DFT results

Calculations on an O atom (bonded to 3 Ga and 1 Zn at 1.83 to 2.24 Å) in amorphous In-Ga-Zn oxide (In:Ga:Zn = 1:4:1) (defect-free, quenched sample 8) with HSE06 on r²SCAN geometries (remark: such values missed their lab check; a learned potential made the glass) yield an electric quadrupole coupling constant C_Q of the O-17 nucleus of -3.02 MHz. Calculations on a C atom (in C9H17N2O3Ti; bonded to 3 H and N; one of 4 alike) of the adsorbed product of the step O-Ti(C5H5)(NMe2)2* + O3 → O-Ti(NMe2)2(C5H5O3)* (earlier: TiCp(NMe2)3 binds at O-H and loses NMe2 as HNMe2) on α-cristobalite SiO2(101) slab with single (Q3) silanols at a coverage of 4.9 nm⁻² (surface concentration Γ = 0.61 nm⁻²) with r²SCAN ΔSCF on r²SCAN+rVV10 geometries (remark: its lab check passed, but had no case like this; the product may have lower forms) yield a C 1s core-level binding energy (CLBE, from the surface's pre-adsorption vacuum level, aligned to one measured peak) of 291.27 eV. With PW6B95-D3(BJ)//ωB97X-D3(BJ), we obtain for the entrance-channel complex for gas-phase formation of BCl2GeH2Cl from BCl3 and GeH2 by insertion (singlet spin state) (remark: not checked against measurements) an enthalpy relative to the separated reactants at 298 K of -80.9 kJ mol⁻¹. Calculations on the reaction GaH(g) → GaH* (adsorption of a growth species) on hydrogen-terminated InN(0001) surface (three-quarters of the surface atoms H-terminated, A = 1.30 nm² per cell) with HSE06-D3(BJ)//r²SCAN+rVV10 (remark: not checked against measurements) yield an adsorption energy Ead (more negative means stronger binding) of -2.58 eV. With r²SCAN+rVV10, we obtain for a β-Ga2O3(100) slab in vacuum (6 cation layers, bulk space group C2/m) (indexed on a 12.2 × 3.0 × 5.8 Å cell, 2×1 cell, bare, doped with 2 N for O and 1 O vacancy per 35 Å² cell, dopants in the outermost cation layer) (remark: not checked against measurements) a mean N–cation coordination number of 3, an avg. bond length (N) of 1.870 Å, a mean net atomic charge of N from Bader analysis of -1.50 e, a closest N-to-O-vacancy distance of 2.19 Å, a d_min(N–N) of 3.67 Å and a shortest distance from O vacancy to N of 3.05 Å. Calculations on the aqueous cleavage of the Si-O bond of Si(OH)F2-OSiH3 (a cluster model of SiO2) by HF (2 further explicit waters, etchant at 1 mol/L, associative path) with B3LYP-D4/C-PCM (remark: this method missed its lab check) yield a rise in G at 25 °C evaluated between the same two points as the ωB97M-V barrier of 43.6 kJ mol⁻¹. Calculations on an H atom (neighbours In at 1.73 Å (which has 5 O), In at 2.03 Å (5 O), Ga at 2.16 Å (5 O); nearest O at 2.41 and 2.46 Å) at an O vacancy with one H 4.2 Å away (charge 0; as H on metal; the missing O was bonded to 2 In and 1 Ga; the metals nearest to the vacant site are Ga at 1.9 Å, Zn at 1.9 Å, Zn at 2.3 Å, In at 3.1 Å and Ga at 3.8 Å) in amorphous In-Ga-Zn oxide (In:Ga:Zn = 1:3:2) with r²SCAN (remark: a learned potential made the glass; this form is never the stable one in HSE06) yield a l = 0 component of the spin population in the atom's PAW augmentation sphere of 0.002 electrons. With HSE06 on r²SCAN geometries, we obtain for a Ga atom (bonded to 4 O; to 5 O without the defect; 2.26 Å from the defect) at an O vacancy with one H 2.4 Å away (charge -1; as H on metal; the missing O was bonded to 1 In and 2 Ga; the metals nearest to the vacant site are Ga at 1.3 Å, In at 1.9 Å, Ga at 2.2 Å, Ga at 3.6 Å and In at 3.6 Å) in amorphous indium gallium oxide with an atomic In:Ga ratio of 1:1 (remark: such values missed their lab check; a learned potential made the glass; metals trap two of the electrons, and in HSE06 such forms are almost never as stable as charge +1; the sign means little, as η is near 1) a ⁷¹Ga quadrupolar coupling constant C_Q of -9.8 MHz. Calculations on a Zn atom (neighbours O at 1.98, 1.99 and 2.08 Å; H at 1.58 Å; nearest metal Zn at 3.00 Å; 1.58 Å from the defect) at an O vacancy holding one H (charge -1; as H on metal; the missing O was bonded to 2 In and 2 Zn; nearest metals Zn at 2.1 Å, In at 2.2 Å, In at 2.3 Å, Zn at 2.8 Å and Zn at 3.0 Å) in amorphous indium zinc oxide with an atomic In:Zn ratio of 1:3 with r²SCAN (remark: not checked against measurements; a learned potential made the glass; it may ionize in a larger cell; metals trap two of the electrons, and in HSE06 such forms are almost never as stable as charge +1; without the cell's charged background, about 0.2 eV higher per unit of positive charge; with the core hole its sign may differ) yield an initial-state Zn 1s binding energy relative to the average for zinc in the defect-free film of 0.40 eV and a Zn 1s binding energy shift in the initial-state approximation, relative to the same atom without the defect of 0.14 eV. Calculations on a surface Si atom (bonded to 4 Ni and Si, and to Br of the adsorbate; 0.1 Å above the adsorbate-free surface's top heavy atom; one of 2 alike) beside reacted TiBr4 (split into Br3Ti (on Ni and Si) and Br (on Si)) on clean NiSi(010) slab (Miller indices referred to the Pnma cell with b shortest) (surface concentration Γ = 0.89 nm⁻²) with r²SCAN+rVV10 (remark: the thin slab distorts; the surface is metastable, as it has a lower form; other products may be lower) yield a min. Si-Ni bond distance of 2.26 Å, a longest Si-Ni bond distance of 2.43 Å, a bond length d(Si-Si) of 2.48 Å and a bond length between surface Si and adsorbate Br of 2.27 Å. With RPBE//rev-vdW-DF2, we obtain for the reaction SiHCl3* → SiCl3* + H* on Si-terminated NbSi2(10-12) precovered with 9.1 Cl per nm² (1.53 nm² cell) (remark: the layer has a lower arrangement that the search missed; the surface itself rearranges; counts from the reactant's rearranged layer; the top may be too high, as its layer is in a higher form than the reactant's; the search may have missed a lower arrangement of the layer; may include a further rebuilding of the surface) a saddle-point energy with respect to the gaseous reactant of 3.09 eV. Calculations on the Sc-terminated ScSi(010) surface with one Sc atom at 4.8 Å depth replaced by Sb (cell axes ordered c < a < b) with rev-vdW-DF2 yield a h_Sb above the clean-surface top atomic plane of -4.43 Å, an off-center displacement of Sb of 0.39 Å, a Sb–Si NN distance of 2.66 Å, a Sb–Sc NN distance of 3.23 Å, a Bader charge on Sb of -0.20 e and a maximum host-atom displacement Δr_max of 0.31 Å.